Hf4C (Pm-3m, no. 221) was studied in HSE03, where its theoretical band gap equals 0.0 eV.
Within LDA, Ge2SnPbC2 (Pmm2) (2 + 2 superlattice) is found to have a theoretical band gap of 0.0 eV.
Zr2Mn2Co2SnPb (P-4m2) (1 + 1 superlattice) was studied in PBEsol (remark: not the ground state; doubtful: the cells may be in different spin or electronic states, so their differences needn't come from the stated change), where its theoretical band gap equals 0.0 eV.
Within HSE06, ZnCdS2 (P4/mmm, no. 123) (3 + 3 superlattice) is found to have a theoretical band gap of 0.7 eV.
SrY2S4 (P2/m, no. 10) was studied in HSE06, where its theoretical band gap equals 2.6 eV. When SrY2S4 (orthorhombic, Pnma) is measured, the band gap is 3.1 eV.
Within HSE12s, NpGa2 (P6/mmm, no. 191) is found to have a theoretical band gap of 0.0 eV.
Within HSEsol+SOC, BaMg2AuZn (I4mm, no. 107) is found to have a theoretical band gap of 0.0 eV.
Li2AgAuP4 (P1, no. 1) (1 + 1 superlattice) was studied in HSE06, where its theoretical band gap equals 0.7 eV.
Within PBEsol, Ti3Au (P4/mmm, no. 123) is found to have a theoretical band gap of 0.0 eV. In the lab, Ti3Au (A15, Pm-3n) shows a band gap of 0 eV (a metal, no gap).
Within HSE06+D3, HfTiS4 (P-3m1) (1 + 1 superlattice) is found to have a theoretical band gap of 1.2 eV.
HfZrCu2Sn4 (P4mm, no. 99) was studied in MVS, where its theoretical band gap equals 0.0 eV.
Na2Sr2ZnHgBi2 (P-4m2, no. 115) (2 + 2 superlattice) was studied in PBEsol, where its theoretical band gap equals 0.2 eV.
ScNbN2 (P63/mmc) was studied in HSE06, where its theoretical band gap equals 0.4 eV.
Within HSE06, ZrHfCrSe (Amm2) (1 + 1 superlattice) is found to have a theoretical band gap of 0.0 eV.
Cu2InGaO4 (R-3m, no. 166) (2 + 2 superlattice) was studied in PBEsol, where its theoretical band gap equals 0.4 eV.
HfZrCS (P-6m2, no. 187) was studied in PBEsol, where its theoretical band gap equals 0.0 eV.